Calculations on a surface Mo atom (bonded to H and 10 Mo, and to C and Al of the adsorbate; 0.2 Å above the adsorbate-free surface's top heavy atom) beside intact adsorbed AlMe2(OiPr) on bare Mo(110) surface (θ = 0.89 nm⁻²) with r²SCAN+rVV10 (remark: at best metastable, as a reacted form is lower) yield a bond length d(Mo-H) of 2.15 Å, a shortest Mo–Mo bond length of 2.70 Å, a largest bond length d(Mo–Mo) of 3.22 Å, a d(Mo–C_ads) of 2.42 Å and a d(Mo–Al_ads) of 2.84 Å.